DFT results

Task: estimate the r2SCAN on r2SCAN+rVV10 geometries result for a Cl atom (bonded to Si of the surface) of reacted NbCl5 (split into Cl3Nb (on Ni and Si), Cl (on Si) and Cl (on Ni and Si)) on bare (010) surface of NiSi (space group Pnma, b < a and b < c) (θ = 0.89 nm⁻²) (remark: the thin slab distorts; the surface is metastable, as it has a lower form; other products may be lower).
Answer: Bader atomic charge q(Cl) in the electronic ground state -0.73 e, Cl Bader charge (core-hole state, incl. hole charge) -0.07 e and Bader electrons gained by the adsorbate upon core-hole creation (overestimates the charge transfer) 0.47

Task: estimate the r2SCAN on r2SCAN+rVV10 geometries result for a Cl atom (bonded to Si of the surface) of reacted BCl3 (split into CH3BCl2 (with CH3 from the slab, with no bond to the surface) and Cl (on Si)) on amorphous SiO$_{2}$ with surface densities of 2.1 OSi(CH3)3 and 2.1 OH per nm² (θ = 0.69 nm⁻²) (remark: one small patch, and a learned potential made the glass; the surface is metastable, as it has a lower form; other products may be lower).
Answer: Bader atomic charge q(Cl) in the electronic ground state -0.78 e, Cl Bader charge (core-hole state, incl. hole charge) 0.01 e and Bader electrons gained by the adsorbate upon core-hole creation (overestimates the charge transfer) 0.20

Q: What does r2SCAN on r2SCAN+rVV10 geometries give for a Cl atom (bonded to Zr of the surface) of reacted SiMe3Cl (split into C3H9Si (on O) and Cl (on Zr)) on fluorine-terminated m-ZrO$_{2}$(001) with a bridging F density of 7.5 nm⁻² (θ = 0.93 nm⁻²) (remark: other products may be lower)?
A: The Bader atomic charge q(Cl) in the electronic ground state is -0.65 e, the Cl Bader charge (core-hole state, incl. hole charge) is 0.06 e and the Bader electrons gained by the adsorbate upon core-hole creation (overestimates the charge transfer) is 0.24.

Task: estimate the r2SCAN on r2SCAN+rVV10 geometries result for a Cl atom (bonded to Si, and to Ti of the surface; one of 2 alike) of intact adsorbed SiCl2 on clean C54-TiSi$_{2}$(001) slab (θ = 0.64 nm⁻²) (remark: the thin slab distorts; the surface is metastable, as it has a lower form; at best metastable, as a reacted form is lower).
Answer: Bader atomic charge q(Cl) in the electronic ground state -0.76 e, Cl Bader charge (core-hole state, incl. hole charge) -0.12 e and Bader electrons gained by the adsorbate upon core-hole creation (overestimates the charge transfer) 0.89

Q: What does r2SCAN on r2SCAN+rVV10 geometries give for a Cl atom (bonded to Ta of the surface; one of 3 alike) of reacted SnCl4 (split into Cl2Sn (on Ta) and 2 × Cl (on Ta)) on clean c-TaN(100) with a distorted structure (θ = 0.65 nm⁻²) (remark: the thin slab distorts; the surface is metastable, as it has a lower form; other products may be lower)?
A: The Bader atomic charge q(Cl) in the electronic ground state is -0.66 e, the Cl Bader charge (core-hole state, incl. hole charge) is -0.01 e, the Bader electrons gained by the adsorbate upon core-hole creation (overestimates the charge transfer) is 0.52 and the CLS_max − CLS_min for Cl 2p3/2 over like atoms (initial state) is 0.31 eV.

Q: What does r2SCAN on r2SCAN+rVV10 geometries give for a Cl atom (bonded to Al; accepting an H bond from O; Cl-Al 2.15 Å; one of 2 alike) of intact adsorbed Al2Cl6 on hydroxylated α-Al2O3(0001), with 15.3 bridging OH per nm² (coverage 0.73 per nm²) (remark: partly dissociated, with a bond stretched by over 18%)?
A: The Bader atomic charge q(Cl) in the electronic ground state is -0.81 e, the Cl Bader charge (core-hole state, incl. hole charge) is 0.01 e, the Bader electrons gained by the adsorbate upon core-hole creation (overestimates the charge transfer) is 0.08 and the CLS_max − CLS_min for Cl 2p3/2 over like atoms (initial state) is 0.06 eV.

Q: What does r2SCAN on r2SCAN+rVV10 geometries give for a Cl atom (bonded to P and In of the surface) of reacted ClF3 (split into Cl (on In and P), 2 × F (on In) and F (on P)) on bare (110) face of InP (θ = 0.68 nm⁻²) (remark: other products may be lower)?
A: The Bader atomic charge q(Cl) in the electronic ground state is -0.55 e, the Cl Bader charge (core-hole state, incl. hole charge) is 0.05 e and the Bader electrons gained by the adsorbate upon core-hole creation (overestimates the charge transfer) is 0.37.

Task: estimate the r2SCAN on r2SCAN+rVV10 geometries result for a Cl atom (in AlClHO; bonded to Al; accepting an H bond from O) of the adsorbed product of the step O-AlCl2* + H2O → O-AlCl(OH)* + HCl (earlier: AlCl3 monomer binds at O-H and loses Cl as HCl) on hydroxylated hexagonal La$_{2}$O$_{3}$(0001) surface at a coverage of 10.0 OH nm⁻² (θ = 0.83 nm⁻²) (remark: one of several forms of this termination; the surface is metastable, as it has a lower form; the product may have lower forms; a little less sure, as it converged slowly).
Answer: Cl Bader charge (core-hole state, incl. hole charge) 0.00 e and Bader electrons gained by the adsorbate upon core-hole creation (overestimates the charge transfer) 0.13